DFT results

ordered Mg0.75Hg0.25S (space group No. 65) / PET-OMat-S (machine-learned potential) / polycrystalline shear modulus in the Voigt-Reuss-Hill approximation: 25.35 GPa / VRH Young's modulus: 68.15 GPa / polycrystalline Poisson's ratio ν (Hill average): 0.344 / longitudinal sound velocity vl (polycrystalline): 4.928 km s⁻¹ / shear sound speed (polycrystalline): 2.403 km s⁻¹ / elastic Debye temperature θD: 301.2 K
AuRbClF2 (space group No. 12) / rev-vdW-DF2 / average electron effective mass: 4.23 m₀
trigonal selenium, -1% biaxial strain in the (10-10) plane / rev-vdW-DF2 / lowest zone-center optical phonon frequency (negative if imaginary): 124.2 cm^-1 / direction-averaged lattice contribution to the thermal conductivity at room temperature: 2.667 W/mK / in-plane (⊥ c) lattice thermal conductivity at room temperature: 1.636 W/mK / c-axis lattice thermal conductivity at room temperature: 4.731 W/mK / κl,avg (300 K, no isotope scattering): 2.717 W/mK; vs experiment: unstrained Se (P3121): thermal conductivity = 2 W/(m K) (298 K); unstrained Se (gray, P3121): thermal conductivity = 1.31 W/(m K) (in the basal plane, 300 K), thermal conductivity = 4.52 W/(m K) (along c, 300 K)
ordered In0.25Ga0.75Sb (space group No. 215) / PBEsol / lowest zone-center optical phonon frequency (negative if imaginary): 42.61 cm^-1 / direction-averaged lattice contribution to the thermal conductivity at room temperature: 14.42 W/mK / κl,avg (300 K, no isotope scattering): 14.57 W/mK
Na2Ca2SeTeF2 (space group No. 99) / LDA / computed band gap: 1.6 eV
MgCaCs2As2 (space group No. 115) / r2SCAN / V/N: 34 Å3/atom
anatase hafnium oxide (space group No. 141), -2% uniaxial strain along [001] / HSE06+BSE / binding energy of the lowest Q = 0 exciton: 0.544 eV / lowest bright exciton energy: 5.727 eV / real part of the complex refractive index at 589 nm with excitonic effects: 2.076; vs experiment: unstrained HfO2 (phase not stated): refractive index = 2.08 (at 600 nm, 298 K)
Ga2MgGeN4 (space group No. 82) / PBEsol / lowest zone-center optical phonon frequency (negative if imaginary): 199.7 cm^-1 / mean electronic dielectric constant ε∞: 5.641 / isotropically averaged refractive index n(λ → ∞): 2.375
CuY2O2 (space group No. 139) / PBEsol / V/N: 17 Å3/atom
ordered VW0.5Mo0.5 (space group No. 225), at 1.5 GPa / LDA / average DOS within approximately ±0.2 eV of the Fermi level: 0.651 states/eV per atom / ⟨vF⟩: 6.794 10⁵ m/s
rock-salt magnesium telluride / r2SCAN (remark: without LO-TO splitting) / highest Γ-point phonon frequency: 145 cm^-1; vs experiment: MgTe (phase not stated): zone-centre TO phonon = 235 cm⁻¹ (300 K, Raman spectroscopy)
AlRuSr2O6 (space group No. 225), +0.5% biaxial strain in the (001) plane / HSE06 (remark: not the ground state) / crystallographic density Dx: 5.823 g cm⁻³ / nearest-neighbor distance averaged over all atoms: 2.073 Å / d_min(Al–first shell): 1.896 Å / maximum first-shell bond length around aluminum: 1.920 Å / out-of-plane strain ε⊥ for the (001) orientation: -0.381 %
Cu5Pt (space group No. 123) / HSE06 / average DOS within approximately ±0.2 eV of the Fermi level: 0.260 states/eV per atom
SbGaAlAs3 (space group C2221) / MACE-MPA-0 (machine-learned potential) (remark: doubtful: it relaxed to a cell whose proportions differ from the given one's by over 8%; without LO-TO splitting) / highest Γ-point phonon frequency: 319 cm^-1
Al3Ga2P3Se3 (space group Pmm2) / LDA / E_f: -0.6 eV atom⁻¹
ZnPb5S6 (space group No. 164) / HSE06 / average electron effective mass: 0.27 m₀